DFT results

hexagonal LuZn₃P₃ [P6₃/mmc] | DFT (r2SCAN) | formation energy -0.71 eV/atom